Simulation summary

At the PBEsol on r2SCAN+rVV10 geometries level, I41/amd TiO2 (anatase) as a freestanding (100) slab 8 cation layers thick (2×1 supercell, 2 H2O adsorbed on each surface per 72 Å² cell) (remark: not checked against measurements; these methods wrongly put other TiO2 phases below rutile) shows a formation energy from bulk rutile (P42/mnm) and free H2O molecules at 0 K of 30.8 meV per cation and an E_bulk(parent crystal) − E_bulk(rutile, P42/mnm) of -63.4 meV per cation.